Ti2Al3 (Fmmm); MEAM (force field); cell volume per atom 16.5 Å3/atom
Hf2AsP (P63/mmc); PET-MAD-S 1.6 (machine-learned potential); cell volume per atom 18.7 Å3/atom